Calculations on FeNbCl₆ [P1] with r²SCAN+U yield a D_calc of 2.85 g/cc and a decomposition energy ΔE_d (compound minus competing phases) of 30 meV per atom.
Calculations on MoOsB [Pnma] with DFT-PBE yield a D_calc of 13.61 g/cc, a decomposition energy ΔE_d (compound minus competing phases) of 250 meV per atom, a cohesive energy of 7.08 eV atom⁻¹ and an electronic DOS g(E_F) of 0.77 per eV per atom.
With r²SCAN+D4, we obtain for (PH₃Cl)(ICl₂) [P1] a D_calc of 2.64 g/cc and a decomposition energy ΔE_d (compound minus competing phases) of 95 meV per atom.
With r²SCAN+rVV10, we obtain for Sc₂CS [R-3m] a D_calc of 3.67 g/cc, a cohesive energy of 6.39 eV atom⁻¹ and an electronic DOS g(E_F) of 0.032 per eV per atom.
Calculations on SrFeSi₂O₆ [I4/m] with r²SCAN+U yield a D_calc of 3.59 g/cc and a decomposition energy ΔE_d (compound minus competing phases) of 37 meV per atom.
Calculations on SrTl2In2 [I4/mmm] with DFT-r2SCAN yield a D_calc of 7.82 g/cc, a cohesive energy of 2.45 eV atom⁻¹ and an electronic DOS g(E_F) of 0.24 per eV per atom.
With DFT-r2SCAN, we obtain for RbBaNb₂S₆ [P-3m1] a D_calc of 4.03 g/cc and a cohesive energy of 4.86 eV atom⁻¹.
Experiment gives FeO(OH) (Cmc21) a density of 3.96 g/cm³ (lepidocrocite, γ, calculated from X-ray cell). Calculations on γ-iron oxyhydroxide [Cmc2₁] with DFT-PBE yield a D_calc of 3.92 g/cc, a decomposition energy ΔE_d (compound minus competing phases) of 59 meV per atom and a cohesive energy of 4.49 eV atom⁻¹.
With DFT-r2SCAN, we obtain for Mg₂Zn₃Ga [P6₃/mmc] a D_calc of 5.29 g/cc, a decomposition energy ΔE_d (compound minus competing phases) of 24 meV per atom, a cohesive energy of 1.92 eV atom⁻¹ and an electronic DOS g(E_F) of 0.24 per eV per atom.
Calculations on Sc₂Cu₂Be₁₅ [C2/m] with DFT-PBE yield a D_calc of 3.12 g/cc, a decomposition energy ΔE_d (compound minus competing phases) of 3 meV per atom, a cohesive energy of 3.92 eV atom⁻¹ and an electronic DOS g(E_F) of 0.31 per eV per atom.
Calculations on Suzuki-type Li₆CoCl₈ with r²SCAN+U yield a D_calc of 2.38 g/cc and a decomposition energy ΔE_d (compound minus competing phases) of 0 meV per atom.
With DFT-PBE, we obtain for KBa₄Sb₃O [I4/mcm] a D_calc of 4.82 g/cc, a decomposition energy ΔE_d (compound minus competing phases) of -53 meV per atom and a cohesive energy of 3.53 eV atom⁻¹.
With DFT-r2SCAN, we obtain for RuSi₄P₄ [P1] a D_calc of 3.55 g/cc, a decomposition energy ΔE_d (compound minus competing phases) of 170 meV per atom and a cohesive energy of 4.52 eV atom⁻¹.
Experiment gives CsPbCl3 (cubic perovskite, Pm-3m) a density of 4.168 g/cm³ (323 K, X-ray density). Calculations on cesium lead chloride [R-3] with r²SCAN+rVV10 yield a D_calc of 3.95 g/cc, a decomposition energy ΔE_d (compound minus competing phases) of 61 meV per atom and a cohesive energy of 3.34 eV atom⁻¹.
Calculations on NaLaOs₄P₄ [P4/mmm] with r²SCAN+rVV10 yield a D_calc of 10.43 g/cc, a decomposition energy ΔE_d (compound minus competing phases) of 41 meV per atom, a cohesive energy of 6.02 eV atom⁻¹ and an electronic DOS g(E_F) of 0.35 per eV per atom.
With DFT-r2SCAN, we obtain for MgZrN2 [R-3m] a D_calc of 5.20 g/cc, a decomposition energy ΔE_d (compound minus competing phases) of 11 meV per atom and a cohesive energy of 5.84 eV atom⁻¹.